When the breaking of the Si–O bond by aqueous H3PO4 plus H3O⁺ in a Si(NH2)3-OSiH3 cluster representing silicon oxynitride (3 additional explicit water molecules, 1 M preassociated etchant, alternative associative pathway, not the lowest path found) is calculated with LC-ωPBE-D3(BJ)/SMD//B3LYP-D4 (remark: this method missed its lab check; a structure keeps a stray imaginary mode), the Gibbs energy of activation at 25 °C taken as the largest increase from the reactants or any preceding minimum is 78.4 kJ mol⁻¹.
We ran PBE0-D3(BJ)/SMD//B3LYP-D4 on the aqueous cleavage of the Zn-O bond of Zn(OH)(H2O)2-OZn(OH)(H2O)2 (a cluster model of an oxide of In, Ga, Zn or Sn, such as IGZO or ITO) by two HF (3 additional explicit water molecules, 1 M preassociated etchant, incoming ligand binds to the metal first) (remark: this method missed its lab check; the metal has fewer neighbors than in many solids, so may react far more easily than its film; the metal may hold too few waters; ωB97M-V's barriers on metals are below measured ones; forms with a further bridge, which can be much lower, were left out) and found that its Gibbs energy of activation at 25 °C taken as the largest increase from the reactants or any preceding minimum is 43.6 kJ mol⁻¹ and its decadic logarithm of the Eyring–Polanyi rate per bond in s⁻¹ at 25 °C with the pre-formed etchant complex at 1 mol dm⁻³ is 5.1.
We ran LC-ωPBE-D3(BJ)/SMD//B3LYP-D4 on the InCl2(H2O)-SbH2 + Br2 reaction in water (In–Sb bond oxidation, cluster model of InSb) (microsolvated by 3 additional H2O, c(etchant) = 1 mol/L, oxidation in multiple steps) (remark: this method missed its lab check; rough, as its top isn't a saddle; the metal has fewer neighbors than in many solids, so may react far more easily than its film; the metal may hold too few waters; ωB97M-V's barriers on metals are below measured ones) and found that its Gibbs energy of activation at 25 °C taken as the largest increase from the reactants or any preceding minimum is 21.5 kJ mol⁻¹ and its log10 of the pseudo-first-order Eyring rate constant per bond in s⁻¹ at 25 °C and 1 mol/L etchant is 9.0.
We ran LC-ωPBE-D3(BJ)/SMD//B3LYP-D4 on the aqueous cleavage of the In-O bond of In(OH)2(H2O)-OZn(OH)(H2O)2 (a cluster model of an oxide of In, Ga, Zn or Sn, such as IGZO or ITO) by acid hydrolysis with H3O⁺ (hydrolysis in 1 M etchant with 3 extra explicit solvent waters) (remark: this method missed its lab check; the metal has fewer neighbors than in many solids, so may react far more easily than its film; the metal may hold too few waters; ωB97M-V's barriers on metals are below measured ones; forms with a further bridge, which can be much lower, were left out) and found that its Gibbs energy of activation at 25 °C taken as the largest increase from the reactants or any preceding minimum is 33.7 kJ mol⁻¹ and its log10 of the pseudo-first-order Eyring rate constant per bond in s⁻¹ at 25 °C and 1 mol/L etchant is 6.9.
When the aqueous cleavage of the Si-O bond of Si(C(CH3)3)(OH)2-OSiH3 (a cluster model of a low-k film or a silane's monolayer) by H3PO4 (3 extra explicit H2O, [etchant] = 1 M, associative alternative to the lowest pathway found) is calculated with PBE0-D3(BJ)/SMD//B3LYP-D4 (remark: this method missed its lab check), the Gibbs energy of activation at 25 °C taken as the largest increase from the reactants or any preceding minimum is 97.6 kJ mol⁻¹.
When the aqueous cleavage of the Hf-O bond of Hf(OH)3-OTi(OH)3 (a cluster model of doped or mixed HfO2) by H2O2 (keeping its O-O bond) (3 further explicit waters, etchant at 1 mol/L, a path on which the metal first binds the new group) is calculated with PBE0-D3(BJ)/SMD//B3LYP-D4 (remark: this method missed its lab check; the metal has fewer neighbors than in many solids, so may react far more easily than its film; the metal may hold too few waters; ωB97M-V's barriers on metals are below measured ones; forms with a further bridge, which can be much lower, were left out), the Gibbs energy of activation at 25 °C taken as the largest increase from the reactants or any preceding minimum is 55.5 kJ mol⁻¹ and the log10 of the pseudo-first-order Eyring rate constant per bond in s⁻¹ at 25 °C and 1 mol/L etchant is 3.1.
We ran PBE0-D3(BJ)/SMD//B3LYP-D4 on the Zr–O bond-breaking step in the wet etching of ZrO2 (modeled by the Zr(OH)3-OZr(OH)3 cluster) by aqueous HO2⁻ with retention of the etchant's O–O bond (+3 explicit H₂O, c(etchant) = 1 mol/L, metal first coordinates the entering group, alternative to the most favorable path found) (remark: this method missed its lab check; the metal has fewer neighbors than in many solids, so may react far more easily than its film; the metal may hold too few waters; ωB97M-V's barriers on metals are below measured ones; forms with a further bridge, which can be much lower, were left out) and found that its Gibbs energy of activation at 25 °C taken as the largest increase from the reactants or any preceding minimum is 32.8 kJ mol⁻¹.
We ran LC-ωPBE-D3(BJ)/SMD//B3LYP-D4 on the splitting of the silicon model compound SiF3-SiH2SiH3 at the Si-Si bond by the F⁻ anion in water (3 extra explicit H2O, [etchant] = 1 M, associative alternative to the lowest pathway found) (remark: this method missed its lab check; rough, as a constrained structure stands in for a saddle) and found that its Gibbs energy of activation at 25 °C taken as the largest increase from the reactants or any preceding minimum is 91.7 kJ mol⁻¹.
We ran PBE0-D3(BJ)/SMD//B3LYP-D4 on peracetic acid (PAA) oxidation of the Si–Si bond of the Si model cluster Si(OH)3–SiH2OH in aqueous solution (microsolvated by 3 additional H2O, c(etchant) = 1 mol/L, oxidation in multiple steps) (remark: this method missed its lab check; a lower path may exist) and found that its Gibbs energy of activation at 25 °C taken as the largest increase from the reactants or any preceding minimum is 73.6 kJ mol⁻¹ and its log10 of the pseudo-first-order Eyring rate constant per bond in s⁻¹ at 25 °C and 1 mol/L etchant is -0.1.
We ran PBE0-D3(BJ)/SMD//B3LYP-D4 on H3PO4 attack on a Ge(OH)3-OGe(OH)3 cluster representing GeO2 with Ge–O bond rupture in aqueous medium (microsolvated with 1 extra explicit H₂O, c(etchant) = 1 mol L⁻¹, associative mechanism, an alternative to the lowest path found) (remark: this method missed its lab check) and found that its Gibbs energy of activation at 25 °C taken as the largest increase from the reactants or any preceding minimum is 46.9 kJ mol⁻¹.
When the aqueous oxidation of the Si-H bond of SiH2(SiH3)-H (a cluster model of silicon) by peracetic acid with HF (3 further explicit waters, etchant at 1 mol/L, its parts already together, one-step oxidation) is calculated with r2SCAN-D4/SMD//B3LYP-D4 (remark: this method missed its lab check; another saddle is lower in this method), the Gibbs energy of activation at 25 °C taken as the largest increase from the reactants or any preceding minimum is 101.0 kJ mol⁻¹ and the decadic logarithm of the Eyring–Polanyi rate per bond in s⁻¹ at 25 °C with the pre-formed etchant complex at 1 mol dm⁻³ is -4.9.
When the aqueous cleavage of the Ge-Si bond of GeH2-Si on an edge of a ten-atom cage cut from silicon and capped with H, as on a (100) face, with Si elsewhere (a cluster model of SiGe) by water (model with 3 extra explicit waters, reacting directly in pure water without forming an adduct) is calculated with PBE0-D3(BJ)/SMD//B3LYP-D4 (remark: this method missed its lab check; rough, as its top isn't a saddle; ωB97M-V's barriers for Ge and SiGe are far above those from measured etch rates), the Gibbs energy of activation at 25 °C taken as the largest increase from the reactants or any preceding minimum is 177.4 kJ mol⁻¹ and the log10 k (Eyring, per bond, k in s⁻¹, 25 °C, pure water) is -18.3.
We ran ωB97M-V/SMD//B3LYP-D4 on OH⁻-mediated Si–Ge bond scission in the SiGe model cluster SiH2(GeH3)-GeH3 in water (6 additional explicit water molecules, 1 M etchant, direct pathway without an adduct, not the lowest path found) (remark: this method missed its lab check; ωB97M-V's barriers for Ge and SiGe are far above those from measured etch rates) and found that its Gibbs energy of activation at 25 °C taken as the largest increase from the reactants or any preceding minimum is 58.4 kJ mol⁻¹.
We ran ωB97M-V/C-PCM//B3LYP-D4 on HBr attack on an AlCl2(H2O)-SbH2 cluster representing AlSb with Al–Sb bond rupture in aqueous medium (adduct-free direct pathway, 1 M etchant as a preformed complex, 3 added explicit waters) (remark: this method missed its lab check; the metal has fewer neighbors than in many solids, so may react far more easily than its film; the metal may hold too few waters; ωB97M-V's barriers on metals are below measured ones) and found that its Gibbs energy of activation at 25 °C taken as the largest increase from the reactants or any preceding minimum is 55.0 kJ mol⁻¹ and its decadic logarithm of the Eyring–Polanyi rate per bond in s⁻¹ at 25 °C with the pre-formed etchant complex at 1 mol dm⁻³ is 3.2.
When HF2⁻-mediated Ta–O bond scission in the Ta2O5 model cluster TaO(OH)2-OTaO(OH)2 in water (+3 explicit H₂O, c(etchant) = 1 mol/L, metal first coordinates the entering group, alternative to the most favorable path found) is calculated with r2SCAN-D4/SMD//B3LYP-D4 (remark: this method missed its lab check; the metal has fewer neighbors than in many solids, so may react far more easily than its film; the metal may hold too few waters; ωB97M-V's barriers on metals are below measured ones; forms with a further bridge, which can be much lower, were left out), the Gibbs energy of activation at 25 °C taken as the largest increase from the reactants or any preceding minimum is 60.8 kJ mol⁻¹.
When the aqueous cleavage of the Si-O bond of Si(NH2)(OH)2-OSiH3 (a cluster model of silicon oxynitride) by HO2⁻ (keeping its O-O bond) (3 extra explicit H2O, [etchant] = 1 M, associative alternative to the lowest pathway found) is calculated with LC-ωPBE-D3(BJ)/SMD//B3LYP-D4 (remark: this method missed its lab check), the Gibbs energy of activation at 25 °C taken as the largest increase from the reactants or any preceding minimum is 54.4 kJ mol⁻¹.
We ran ωB97M-V/SMD//B3LYP-D4 on Si-O bond cleavage in SiH2(GeH3)-OH by OH⁻(aq), with SiH2(GeH3)-OH as a model cluster for SiGe (with 3 extra explicit water molecules and 1 M etchant, via an associative route) (remark: this method missed its lab check) and found that its Gibbs energy of activation at 25 °C taken as the largest increase from the reactants or any preceding minimum is 55.7 kJ mol⁻¹, its log10 of the pseudo-first-order Eyring rate constant per bond in s⁻¹ at 25 °C and 1 mol/L etchant is 3.0 and its per-bond log_10(k_TST/L mol⁻¹ s⁻¹) at 25 °C in the dilute limit is 5.2.
When HCl attack on a NbO(OH)2-ONbO(OH)2 cluster representing Nb2O5 with Nb–O bond rupture in aqueous medium (3 additional explicit water molecules, 1 M preassociated etchant, incoming ligand binds to the metal first) is calculated with PBE0-D3(BJ)/SMD//B3LYP-D4 (remark: this method missed its lab check; the metal has fewer neighbors than in many solids, so may react far more easily than its film; the metal may hold too few waters; ωB97M-V's barriers on metals are below measured ones; forms with a further bridge, which can be much lower, were left out), the Gibbs energy of activation at 25 °C taken as the largest increase from the reactants or any preceding minimum is 32.3 kJ mol⁻¹ and the decadic logarithm of the Eyring–Polanyi rate per bond in s⁻¹ at 25 °C with the pre-formed etchant complex at 1 mol dm⁻³ is 7.1.
When the wet-etch step in which aqueous H3O⁺ cleaves the Si-Si bond of the Si cluster model SiHF2-SiH3 by acid hydrolysis (3 additional explicit water molecules, 1 M etchant, direct pathway without an adduct, not the lowest path found) is calculated with r2SCAN-D4/SMD//B3LYP-D4 (remark: this method missed its lab check; probably too high, as the hydronium must stay beside the bond), the Gibbs energy of activation at 25 °C taken as the largest increase from the reactants or any preceding minimum is 143.2 kJ mol⁻¹.
When the water-only wet step that hydrolyses the Si-O bond of SiF3-OSi(CH3)3 (silylated oxide or low-k film cluster model) (in neat water with 3 additional explicit waters, associative route) is calculated with ωB97M-V/SMD//B3LYP-D4 (remark: this method missed its lab check), the Gibbs energy of activation at 25 °C taken as the largest increase from the reactants or any preceding minimum is 41.1 kJ mol⁻¹ and the log10 k (Eyring, per bond, k in s⁻¹, 25 °C, pure water) is 5.6.
When OH⁻-mediated In–As bond scission in the InAs model cluster In(OH)2(H2O)-AsH2 in water (hydrolysis in 1 M etchant with 6 extra explicit solvent waters) is calculated with ωB97M-V/SMD//B3LYP-D4 (remark: this method missed its lab check; the metal has fewer neighbors than in many solids, so may react far more easily than its film; the metal may hold too few waters; ωB97M-V's barriers on metals are below measured ones), the Gibbs energy of activation at 25 °C taken as the largest increase from the reactants or any preceding minimum is 103.2 kJ mol⁻¹ and the log10 of the pseudo-first-order Eyring rate constant per bond in s⁻¹ at 25 °C and 1 mol/L etchant is -5.3.
When the aqueous cleavage of the Si-N bond of Si(OH)3-N(CH3)SiH3 (a cluster model of SiCN) by water (helped by H3PO4) (3 further explicit waters, etchant at 1 mol/L, associative path) is calculated with ωB97M-V/C-PCM//B3LYP-D4 (remark: this method missed its lab check; another of the molecules may react from a side branch more easily; ωB97M-V's Si-N barriers are far below those from measured etch rates), the Gibbs energy of activation at 25 °C taken as the largest increase from the reactants or any preceding minimum is 33.2 kJ mol⁻¹ and the log10 of the pseudo-first-order Eyring rate constant per bond in s⁻¹ at 25 °C and 1 mol/L etchant is 7.0.
When the aqueous oxidation of the Si-Si bond of Si(OH)F-Si on an edge of a ten-atom cage cut from silicon and capped with H, as on a (100) face (a cluster model of silicon) by ClO⁻ (3 further explicit waters, etchant at 1 mol/L, multistep oxidation) is calculated with PBE0-D3(BJ)/SMD//B3LYP-D4 (remark: this method missed its lab check; rough, as its top isn't a saddle; only the oxidant's O transfer was searched, and its Cl transfer may be much faster), the Gibbs energy of activation at 25 °C taken as the largest increase from the reactants or any preceding minimum is 34.7 kJ mol⁻¹ and the log10 of the pseudo-first-order Eyring rate constant per bond in s⁻¹ at 25 °C and 1 mol/L etchant is 6.7.
We ran r2SCAN-D4/SMD//B3LYP-D4 on acid hydrolysis of the Si–Ge bond in the SiGe cluster model SiH2(OH)-GeH3 by aqueous H3O⁺ (3 extra explicit H2O, [etchant] = 1 M, direct route, no adduct) (remark: this method missed its lab check; probably too high, as the hydronium must stay beside the bond; ωB97M-V's barriers for Ge and SiGe are far above those from measured etch rates) and found that its Gibbs energy of activation at 25 °C taken as the largest increase from the reactants or any preceding minimum is 126.3 kJ mol⁻¹ and its log10 of the pseudo-first-order Eyring rate constant per bond in s⁻¹ at 25 °C and 1 mol/L etchant is -9.3.
We ran ωB97M-V/C-PCM//B3LYP-D4 on the cleavage of the Ge–Ge bond in the Ge cluster model Ge(GeH3)(OH)2-GeH3 by aqueous OH⁻ (no extra explicit waters, [etchant] = 1 mol/L, by an associative mechanism) (remark: this method missed its lab check; with so few waters the barrier may be far off; ωB97M-V's barriers for Ge and SiGe are far above those from measured etch rates) and found that its Gibbs energy of activation at 25 °C taken as the largest increase from the reactants or any preceding minimum is 40.2 kJ mol⁻¹ and its log10 of the pseudo-first-order Eyring rate constant per bond in s⁻¹ at 25 °C and 1 mol/L etchant is 5.8.
We ran ωB97M-V/SMD//B3LYP-D4 on the aqueous reaction SiF3-N(SiH3)2 + H3PO4 + H3O⁺ (Si–N cleavage, silicon nitride cluster model) (with 3 extra water molecules treated explicitly, 1 mol L⁻¹ preassembled etchant, via an associative pathway) (remark: this method missed its lab check; ωB97M-V's Si-N barriers are far below those from measured etch rates) and found that its Gibbs energy of activation at 25 °C taken as the largest increase from the reactants or any preceding minimum is 43.6 kJ mol⁻¹ and its decadic logarithm of the Eyring–Polanyi rate per bond in s⁻¹ at 25 °C with the pre-formed etchant complex at 1 mol dm⁻³ is 5.2.
We ran r2SCAN-D4/SMD//B3LYP-D4 on the aqueous cleavage of the Si-O bond of Si(CH3)2-O in the ring Si(CH3)2O(SiH2O)3 (a cluster model of a low-k organosilicate) by water (3 further explicit waters, in pure water, direct path with no adduct) (remark: this method missed its lab check) and found that its Gibbs energy of activation at 25 °C taken as the largest increase from the reactants or any preceding minimum is 118.0 kJ mol⁻¹ and its log10 k (Eyring, per bond, k in s⁻¹, 25 °C, pure water) is -7.9.
When H3PO4-mediated hydrolytic scission of the Si–O bond in aqueous SiF3-OZr(OH)3 (a molecular model of zirconium silicate) (with 3 extra explicit water molecules and 1 M etchant, via an associative route) is calculated with r2SCAN-D4/SMD//B3LYP-D4 (remark: this method missed its lab check; the metal has fewer neighbors than in many solids, so may react far more easily than its film; the metal may hold too few waters; forms with a further bridge, which can be much lower, were left out), the maximum Gibbs energy rise from the reactants or any on- or off-path minimum to a later transition state at 25 °C is 36.0 kJ mol⁻¹ and the log10 of the pseudo-first-order Eyring rate constant per bond in s⁻¹ at 25 °C and 1 mol/L etchant is 6.5.
When the aqueous cleavage of the Si-O bond of Si(CH3)2-O in the ring Si(CH3)2O(SiH2O)2 (a cluster model of a low-k organosilicate) by H3PO4 (3 further explicit waters, etchant at 1 mol/L, direct path with no adduct) is calculated with PBE0-D3(BJ)/SMD//B3LYP-D4 (remark: this method missed its lab check), the Gibbs energy of activation at 25 °C taken as the largest increase from the reactants or any preceding minimum is 98.2 kJ mol⁻¹ and the log10 of the pseudo-first-order Eyring rate constant per bond in s⁻¹ at 25 °C and 1 mol/L etchant is -4.4.
When the attack of aqueous F⁻, accompanied by NH4⁺, on SiGe (modeled by the SiH3-GeH3 cluster) with rupture of the Si–Ge bond (with 3 extra water molecules treated explicitly, 1 mol L⁻¹ preassembled etchant, via an associative pathway) is calculated with PBE0-D3(BJ)/SMD//B3LYP-D4 (remark: this method missed its lab check; ωB97M-V's barriers for Ge and SiGe are far above those from measured etch rates), the Gibbs energy of activation at 25 °C taken as the largest increase from the reactants or any preceding minimum is 80.2 kJ mol⁻¹ and the decadic logarithm of the Eyring–Polanyi rate per bond in s⁻¹ at 25 °C with the pre-formed etchant complex at 1 mol dm⁻³ is -1.3.
When the aqueous cleavage of the Si-As bond of SiH2(OH)-AsH2 (a cluster model of arsenic-doped silicon) by OH⁻ with N(CH3)4⁺ (with 3 extra water molecules treated explicitly, 1 mol L⁻¹ preassembled etchant, via an associative pathway) is calculated with LC-ωPBE-D3(BJ)/SMD//B3LYP-D4 (remark: this method missed its lab check), the Gibbs energy of activation at 25 °C taken as the largest increase from the reactants or any preceding minimum is 60.4 kJ mol⁻¹ and the decadic logarithm of the Eyring–Polanyi rate per bond in s⁻¹ at 25 °C with the pre-formed etchant complex at 1 mol dm⁻³ is 2.2.
We ran ωB97M-V/SMD//B3LYP-D4 on the aqueous cleavage of the Si-Si bond of Si(SiH3)(OH)2-SiH3 (a cluster model of silicon) by HF (4 further explicit waters, etchant at 1 mol/L, associative path) (remark: this method missed its lab check) and found that its Gibbs energy of activation at 25 °C taken as the largest increase from the reactants or any preceding minimum is 68.2 kJ mol⁻¹, its log10 of the pseudo-first-order Eyring rate constant per bond in s⁻¹ at 25 °C and 1 mol/L etchant is 0.8 and its per-bond log_10(k_TST/L mol⁻¹ s⁻¹) at 25 °C in the dilute limit is 0.8.